We ran r2SCAN on rhombohedral Au4 Ca1 Cu1 Mg2 (space group R-3m, rhombohedral) and found that its ⟨V_Bader⟩(Ca) is 13.8 Å^3, its ⟨V_Bader⟩(Mg) is 6.0 Å^3, its ⟨V_Bader⟩(Cu) is 12.2 Å^3 and its ⟨V_Bader⟩(Au) is 28.4 Å^3.
When orthorhombic Ca1 In2 (space group Imma, orthorhombic) is calculated with r2SCAN, the ⟨V_Bader⟩(Ca) is 16.2 Å^3 and the ⟨V_Bader⟩(In) is 32.9 Å^3.
We ran r2SCAN+rVV10 on Ag2ThBr6 (space group Pnnm) and found that its ⟨V_Bader⟩(Ag) is 19.8 Å^3, its ⟨V_Bader⟩(Th) is 21.1 Å^3 and its ⟨V_Bader⟩(Br) is 35.3 Å^3.
We ran r2SCAN on trigonal Cr1 O6 Os1 Pb1 (space group P312, trigonal) and found that its ⟨V_Bader⟩(Pb) is 20.7 Å^3, its ⟨V_Bader⟩(Cr) is 7.2 Å^3, its ⟨V_Bader⟩(Os) is 9.9 Å^3 and its ⟨V_Bader⟩(O) is 13.4 Å^3.
We ran r2SCAN on MgHfCo2 (space group P4/mmm) and found that its ⟨V_Bader⟩(Mg) is 5.2 Å^3, its ⟨V_Bader⟩(Hf) is 14.4 Å^3 and its ⟨V_Bader⟩(Co) is 19.4 Å^3.
When cubic Ru1 Sn1 Ti1 V1 (space group F-43m, cubic) is calculated with r2SCAN, the ⟨V_Bader⟩(Ti) is 10.6 Å^3, the ⟨V_Bader⟩(V) is 12.5 Å^3, the ⟨V_Bader⟩(Ru) is 21.3 Å^3 and the ⟨V_Bader⟩(Sn) is 19.2 Å^3.
When orthorhombic B2 W3 (space group Immm, orthorhombic) is calculated with r2SCAN, the ⟨V_Bader⟩(W) is 13.8 Å^3 and the ⟨V_Bader⟩(B) is 8.4 Å^3.
We ran r2SCAN+U on orthorhombic O4 Sn1 V1 (space group Cmmm, orthorhombic) and found that its ⟨V_Bader⟩(Sn) is 9.7 Å^3, its ⟨V_Bader⟩(V) is 7.0 Å^3 and its ⟨V_Bader⟩(O) is 12.2 Å^3.
We ran r2SCAN on Ti3CrRh2 (space group Cmmm) and found that its ⟨V_Bader⟩(Ti) is 9.8 Å^3, its ⟨V_Bader⟩(Cr) is 15.3 Å^3 and its ⟨V_Bader⟩(Rh) is 20.4 Å^3.
We ran r2SCAN on Hf2Al3 (space group P4/m) and found that its ⟨V_Bader⟩(Hf) is 17.5 Å^3 and its ⟨V_Bader⟩(Al) is 18.3 Å^3.
When SrCa3GeSi3 (space group Pmm2) is calculated with r2SCAN, the ⟨V_Bader⟩(Sr) is 20.5 Å^3, the ⟨V_Bader⟩(Ca) is 15.4 Å^3, the ⟨V_Bader⟩(Ge) is 33.3 Å^3 and the ⟨V_Bader⟩(Si) is 33.3 Å^3.
We ran r2SCAN on hexagonal Cu3 Zn1 (space group P6_3/mmc, hexagonal) and found that its ⟨V_Bader⟩(Cu) is 12.0 Å^3 and its ⟨V_Bader⟩(Zn) is 11.7 Å^3.
We ran r2SCAN on Zr6Ni16Ga7 (space group Fm-3m) and found that its ⟨V_Bader⟩(Zr) is 14.8 Å^3, its ⟨V_Bader⟩(Ni) is 13.3 Å^3 and its ⟨V_Bader⟩(Ga) is 12.7 Å^3.
When tetragonal Cu1 Th2 (space group I4/mcm, tetragonal) is calculated with r2SCAN, the ⟨V_Bader⟩(Th) is 28.6 Å^3 and the ⟨V_Bader⟩(Cu) is 19.2 Å^3.
We ran r2SCAN+U on TlNpF5 (space group Immm) and found that its ⟨V_Bader⟩(Tl) is 32.5 Å^3, its ⟨V_Bader⟩(Np) is 17.2 Å^3 and its ⟨V_Bader⟩(F) is 18.2 Å^3.
When Sc4CuZn2Ga (space group R-3m) is calculated with r2SCAN, the ⟨V_Bader⟩(Sc) is 12.1 Å^3, the ⟨V_Bader⟩(Cu) is 23.7 Å^3, the ⟨V_Bader⟩(Zn) is 23.4 Å^3 and the ⟨V_Bader⟩(Ga) is 26.5 Å^3.